Computed values

| compound | space group | theory | bulk modulus [GPa] |
|---|---|---|---|
| orthorhombic La3InTe2 | #71 | r2SCAN+rVV10 | 54 |
| monoclinic HgCd2Se3 | #9 | r2SCAN+rVV10 | 54 |
| tetragonal BaCo2Si2 | #139 | DFT-r2SCAN | 78 |
| rhombohedral Mn2CrSbO6 | #146 | r2SCAN+U | 165 |
| SrLaNi8B2 | P6/mmm | DFT-PBEsol | 155 |
| D019 WIr3 | - | r2SCAN+rVV10 | 393 |
| rhombohedral Mn2GaTaO6 | #146 | r2SCAN+U | 191 |
| tetragonal Ag4SiO4 | #86 | DFT-r2SCAN | 72 |
| CsYGeS4 | P21 | DFT-r2SCAN | 25 |
| orthorhombic Sr3Rh2Sb3 | #63 | r2SCAN+rVV10 | 59 |
| orthorhombic Nd2ZnSi3 | #44 | DFT-r2SCAN | 90 |
| triclinic AgZn7Hf8F48 | #2 | DFT-r2SCAN | 14 |
| CoZrF6 | R-3 | r2SCAN+rVV10 | 22 |
| monoclinic Li2HfMoO6 | #7 | DFT-r2SCAN | 89 |
| monoclinic CaFeF5 | #14 | r2SCAN+U | 56 |
| orthorhombic YMg4Pd | #51 | DFT-r2SCAN | 53 |
| orthorhombic LaPtAl4 | #63 | r2SCAN+rVV10 | 93 |
| Pd4PbSb3 | Imm2 | DFT-r2SCAN | 108 |
| orthorhombic BaLaCuTe3 | #62 | r2SCAN+rVV10 | 37 |
| Nd2Rh4In3 | C2/m | DFT-r2SCAN | 112 |
| triclinic Ga14AlWO24 | #1 | DFT-r2SCAN | 179 |
| NaSr2Ga7 | C222 | DFT-r2SCAN | 48 |
| PrMnSi | P4/nmm | DFT-r2SCAN | 73 |
| hexagonal NaZnP | #194 | DFT-r2SCAN | 46 |